DFT results

a Mo adatom on a pseudomorphic monolayer of Pd on Mo(110) was studied in r2SCAN+rVV10 (remark: functionals disagree on its spin; the added element's arrangement is assumed), where its energy change on exchange with a surface atom equals -1.836 eV.

an isolated Mo adatom on Cu(100) whose top layer contains Ag at a fraction of 1/4 was studied in r2SCAN+rVV10 (remark: the adatom is metastable, as it's lower once it enters or rearranges the surface; the added element's arrangement is assumed), where its energy change on exchange with a surface atom equals -0.228 eV.

a single Mo adatom on Ta(110) with Zn in a quarter of its top layer was studied in r2SCAN+rVV10 (remark: the added element's arrangement is assumed), where its energy change on exchange with a surface atom equals -1.658 eV.

a Mo adatom on Rh(100) was studied in r2SCAN+rVV10 (remark: the program warned about an electronic state), where its energy change on exchange with a surface atom equals -0.539 eV.

Within RPBE, an isolated Ru adatom on Co(0001) whose top layer contains Mg at a fraction of 1/4 (remark: the added element's arrangement is assumed) is found to have an energy change on exchange with a surface atom of -0.139 eV.

an isolated Al adatom on Al(111) with 0.25 ML of Zn substituted into the surface layer was studied in r2SCAN+rVV10 (remark: the added element's arrangement is assumed), where its energy change on exchange with a surface atom equals -0.139 eV.

a single adatom of Mo on the Ru(0001) substrate capped with one pseudomorphic Co layer was studied in PBEsol (remark: the adatom is metastable, as it's lower once it enters or rearranges the surface; it's partly embedded in the top layer; the added element's arrangement is assumed), where its energy change on exchange with a surface atom equals -0.390 eV.